* D019 TiAl₃: r²SCAN lattice constant a 5.531 Å, lattice constant c 4.712 Å
* Zr₂S₃Se (No. 31), two-dimensional structure, 2 monolayers: HSE06+D3 calculated smallest direct gap 1.616 eV
* CsSbF₄(1 0 0) surface (No. 5), thickness t = 15.1 Å: HSE03 ionization potential 7.4 eV
* rutile HfO₂(0 0 1) surface, thickness t = 6.4 Å: r²SCAN surface energy 1.8 J/m²
* CuSiO3 (Pmma), Al substituting for Si, 25% Al: r²SCAN (remark: not the ground state) net spin moment of the cell 3 μB, largest spin moment on one atom 0.547 μB
* CaLa2Pd2 (P4/mbm): r²SCAN density of states within about 0.2 eV of the Fermi level 0.829 states/eV per atom
* Sr-Au-Zn compound SrAu₂Zn₂ (No. 129), (1 0 0) surface plane, thickness t = 4.5 Å: DFT-LDA (remark: doubtful) work function 3.6 eV
* Tl₂Cu₂GeTe₄ (No. 42): HSE12 (remark: doubtful) calculated widest gap near the Fermi level 0.848 eV, calculated gap between filled and empty levels 0.848 eV
* Ti-Mo-Ga compound TiMo₂Ga₂ (No. 127): MACE-MPA-0 (machine-learned potential) volume 15 Å³ per atom
* yttrium nickel bromide Y₆NiBr₁₀ (No. 2), (0 0 1) surface plane, thickness t = 8.3 Å: MACE-MPA-0 (machine-learned potential) surface energy 0.1 J/m²
* Ni-Au-Zn compound NiAu₂Zn₃ (No. 123): r2SCAN+rVV10 density of states within about 0.2 eV of the Fermi level 0.332 states/eV per atom
* Ti6PtGe2 (P-62m), neutral Ti vacancy (13-fold site), 27-atom cell, from the pure elements: r²SCAN formation energy 3.1 eV
* Ti₂CAs(11-20) surface (No. 166), thickness t = 6.3 Å: r2SCAN+SOC (remark: doubtful: it includes the strain energy of another functional's geometry) surface energy 1.9 J/m²
* zirconium tungsten molybdenum sulfide ZrWMo₂S₈ (No. 187), As_{S} (site 1 of 4), sublattice concentration 1/24: r2SCAN+SOC (remark: doubtful: the cells may differ in a second way, such as a distortion that only some of them made, so their differences needn't come from the stated change) density of states within about 0.4 eV of the Fermi level 0.184 states/eV per atom
* lanthanum gold zinc silicide La₂AuZnSi₂ (No. 187), V_{La}⁰, 24-atom supercell, referenced to the pure elements: WC (remark: doubtful: it includes the strain energy of another functional's geometry) formation energy 4.3 eV
* CaCuO2 (Cmmm): DFT-LDA density of states within about 0.4 eV of the Fermi level 0.367 states/eV per atom
* CaZn (P63/mmc), Mg substituting for Zn (site 2 of 2), 1 in 16: MACE-MPA-0 (machine-learned potential) substitution energy 0.7 eV
* In₄GaAsSb₄ (No. 160), As_{In}⁰ (site 1 of 4), simulation box of 30 atoms: r²SCAN density of states within about 0.4 eV of the Fermi level 0.103 states/eV per atom
* ZnPo (No. 216), V_{Po}⁰, simulation box of 32 atoms: r²SCAN mean outward shift of the defect site's first shell of neighbours -0.719 Å, largest shift of a host atom 0.719 Å
* Ir-Zn-In compound IrZnIn₂ (No. 194): GGA-PBEsol (remark: without LO-TO splitting) highest zone-center phonon frequency 204 cm⁻¹
* LaRh3 (C2/m), Ir substituting for Rh (site 3 of 3), 1 in 27: PET-MAD-S 1.6 (machine-learned potential) substitution energy -0.1 eV
* Rb2CaSn (Cmcm): r²SCAN volume 52 Å³ per atom
* nickel gold arsenide NiAu₃As₈ (No. 148), Pd_{Au}, 16.7% Pd doping: r²SCAN lattice constant a 8.611 Å, lattice constant c 10.56 Å, mean distance from the doped site to its 6 nearest neighbours 2.533 Å, change in volume per atom -1.300 %
* Sc-Cu-Al compound ScCu₉Al₂ (No. 12), Cu_{Al}⁰, 36-atom supercell, referenced to the pure elements: DFT-LDA (remark: doubtful: it includes the strain energy of another functional's geometry) formation energy 0.9 eV